Calculated properties

Within r²SCAN, NaYMgWO6 (P21) (remark: signs depend on the cell's orientation) is found to have a linear EO (Pockels) coefficient r12 of 2.08 pm/V, a linear EO (Pockels) coefficient r41 of -0.79 pm/V, a linear EO (Pockels) coefficient r52 of -0.63 pm/V, a linear EO (Pockels) coefficient r32 of 0.50 pm/V, a linear EO (Pockels) coefficient r61 of 0.30 pm/V and a linear EO (Pockels) coefficient r22 of 0.10 pm/V.
F2OTe (P21) was studied in r2SCAN and r2SCAN+rVV10 (remark: signs depend on the cell's orientation), where its linear EO (Pockels) coefficient r32 equals 10.7 pm/V, its linear EO (Pockels) coefficient r12 equals 5.85 pm/V, its linear EO (Pockels) coefficient r52 equals -3.75 pm/V, its linear EO (Pockels) coefficient r43 equals 2.00 pm/V, its linear EO (Pockels) coefficient r22 equals 1.53 pm/V and its linear EO (Pockels) coefficient r63 equals -0.95 pm/V.